{"formula": "cobalt monoselenide (CoSe)", "sg": "P4/nmm", "case": "ultrathin sheet, 2-layer", "xc": "PBE+D3(BJ)", "⟨dNN⟩ [Å]": 2.304, "out-of-plane distance between the outermost atoms [Å]": 8.213, "mean spacing of neighbouring layers [Å]": 5.312}
{"formula": "dibismuth tritelluride (Bi2Te3)", "sg": "R-3m", "case": "ultrathin sheet, 3-layer", "xc": "PBE+D3(BJ)", "⟨dNN⟩ [Å]": 3.099, "out-of-plane distance between the outermost atoms [Å]": 27.82, "mean spacing of neighbouring layers [Å]": 10.15}
{"formula": "ReMoSe4", "sg": "Pmma", "case": "ultrathin sheet, 2-layer", "xc": "PBE+D3(BJ)", "⟨dNN⟩ [Å]": 2.513, "out-of-plane distance between the outermost atoms [Å]": 9.991, "mean spacing of neighbouring layers [Å]": 6.405}
{"formula": "NbTaP2(1 0 0)", "sg": "Imm2", "case": "10.0-Å-thick slab", "xc": "PBE", "⟨dNN⟩ [Å]": 2.482, "vertical distance between the film's topmost and bottommost nuclei [Å]": 8.464, "min. internuclear distance [Å]": 2.395}
{"formula": "B2NP(11-20)", "sg": "R3m", "case": "8.7-Å-thick slab", "xc": "r²SCAN", "⟨dNN⟩ [Å]": 1.633, "vertical distance between the film's topmost and bottommost nuclei [Å]": 8.106, "min. internuclear distance [Å]": 1.482}
{"formula": "In4CuAg(1 1 0)", "sg": "Cmme", "case": "4.7-Å-thick slab", "xc": "PBEsol", "⟨dNN⟩ [Å]": 2.701, "vertical distance between the film's topmost and bottommost nuclei [Å]": 3.322, "min. internuclear distance [Å]": 2.405}
{"formula": "LaLi3CSe(11-20)", "sg": "P3m1", "case": "4.0-Å-thick slab", "xc": "PBE", "⟨dNN⟩ [Å]": 2.270, "vertical distance between the film's topmost and bottommost nuclei [Å]": 2.241, "min. internuclear distance [Å]": 2.150}
{"formula": "NbWMo", "sg": "Cmcm", "case": "(001) surface, 11.4 Å film", "xc": "PBE", "⟨dNN⟩ [Å]": 2.717, "vertical distance between the film's topmost and bottommost nuclei [Å]": 9.108, "min. internuclear distance [Å]": 2.676}
{"formula": "MoP", "sg": "P63/mmc", "case": "(10-10) surface, 11.1 Å film", "xc": "PBEsol", "⟨dNN⟩ [Å]": 2.389, "vertical distance between the film's topmost and bottommost nuclei [Å]": 10.23, "min. internuclear distance [Å]": 2.299}
{"formula": "CuCa2(0 1 0)", "sg": "Pnma", "case": "4.1-Å-thick slab", "xc": "PBEsol", "⟨dNN⟩ [Å]": 2.672, "vertical distance between the film's topmost and bottommost nuclei [Å]": 2.834, "min. internuclear distance [Å]": 2.349}
{"formula": "SnPbSeS2", "case": "ultrathin sheet", "xc": "rev-vdW-DF2", "⟨dNN⟩ [Å]": 2.679, "out-of-plane distance between the outermost atoms [Å]": 7.364, "lattice parameter a [Å]": 3.866, "lattice constant b [Å]": 6.702, "average distance d_avg from Se to the 3 nearest atoms [Å]": 2.755, "average distance d_avg from S to the 3 nearest atoms [Å]": 2.667}
{"formula": "ReMoS4", "sg": "C2/m", "case": "ultrathin sheet, 2-layer", "xc": "PBE+D3(BJ)", "⟨dNN⟩ [Å]": 2.386, "out-of-plane distance between the outermost atoms [Å]": 9.324, "mean spacing of neighbouring layers [Å]": 6.032}
{"formula": "tantalum(III) nitride (TaN)", "sg": "P63/mmc", "case": "(10-10) surface plane, 5.1-Å-thick slab", "xc": "PBE", "⟨dNN⟩ [Å]": 2.142, "vertical distance between the film's topmost and bottommost nuclei [Å]": 3.809, "min. internuclear distance [Å]": 2.126}
{"formula": "Ga5P2As3(11-20)", "sg": "R3m", "case": "3.9-Å-thick slab", "xc": "PBEsol", "⟨dNN⟩ [Å]": 2.344, "vertical distance between the film's topmost and bottommost nuclei [Å]": 2.597, "min. internuclear distance [Å]": 2.284}
{"formula": "A-type Lu2O3", "sg": "P-3m1", "case": "(0001) surface, 17.2 Å film", "xc": "PBEsol", "⟨dNN⟩ [Å]": 2.217, "vertical distance between the film's topmost and bottommost nuclei [Å]": 15.61, "min. internuclear distance [Å]": 2.142}
{"formula": "sodium nitrite (NaNO2)", "sg": "Imm2", "case": "(0 1 0) surface plane, 8.2-Å-thick slab", "xc": "PBE", "⟨dNN⟩ [Å]": 1.561, "vertical distance between the film's topmost and bottommost nuclei [Å]": 7.538, "min. internuclear distance [Å]": 1.251}